Computed values

r2SCAN predicts that a neutral S vacancy (site 3 of 5) in a sheet of Hf2TiS5Se (27-atom cell) has a net spin magnetic moment per cell of 2 μB and a maximum site-projected spin moment of 0.472 μB.
r2SCAN predicts that Co substituting for Li in NbSc₂LiO₆ (R3, no. 146) (on 1 of 4 sublattice sites) has a net spin magnetic moment per cell of 2 μB and a maximum site-projected spin moment of 2.025 μB.
PBEsol predicts that Br substituting for O (site 4 of 4) in VTiO₄ (P2₁/m, no. 11) (on 1 of 16 sublattice sites) has a net spin magnetic moment per cell of 5 μB and a maximum site-projected spin moment of 1.125 μB.
LDA predicts that Sb substituting for Zn in wurtzite ZnS (P63mc) (25% Sb) (remark: doubtful) has a net spin magnetic moment per cell of 0.264 μB and a maximum site-projected spin moment of 0.155 μB.
mBEEF gives Cl substituting for Se (site 2 of 4) in KAsSe₂ (Cc, no. 9) (on 1 of 16 sublattice sites) a net spin magnetic moment per cell of 1.003 μB and a maximum site-projected spin moment of 0.243 μB.
TASK predicts that As substituting for Mo (site 2 of 2) in Mo₂Zn₃O₉ (P2₁/m, no. 11) (on 1 of 4 sublattice sites) has a net spin magnetic moment per cell of 1 μB and a maximum site-projected spin moment of 0.190 μB.
PBEsol+SOC predicts that In substituting for Fe in FeLa₂LiO₆ (R-3, no. 148) (on 1 of 4 sublattice sites) (remark: not the ground state) has a net spin magnetic moment per cell of 6.985 μB, a maximum site-projected spin moment of 2.284 μB and a maximum on-site orbital magnetic moment (absolute value) of 0.005 μB.
r2SCAN+D3(BJ) gives N substituting for O (next to 4 Zn) in MgZn7O8 (I-42m) (1 in 16) (remark: doubtful) a net spin magnetic moment per cell of 0.338 μB and a maximum site-projected spin moment of 0.160 μB.
TASK predicts that Mn substituting for Si in CdI2-type silicon(IV) sulfide (on 1 of 9 sublattice sites) has a net spin magnetic moment per cell of 3 μB and a maximum site-projected spin moment of 3.373 μB.
r2SCAN predicts that N substituting for O (site 1 of 2) in CsK2YbP2O8 (P-3m1) (1 in 16) (remark: 4f levels left out; 4f moments left out) has a net spin magnetic moment per cell of 1.001 μB and a maximum site-projected spin moment of 0.565 μB.
r2SCAN gives a neutral As-on-Ni antisite in SrNi2As2O8 (R-3) (52-atom cell) a net spin magnetic moment per cell of 13 μB and a maximum site-projected spin moment of 1.653 μB.
PBEsol gives Te substituting for I in CrLiCs₂I₆ (P-3m1, no. 164) (on 1 of 18 sublattice sites) a net spin magnetic moment per cell of 8 μB and a maximum site-projected spin moment of 3.021 μB.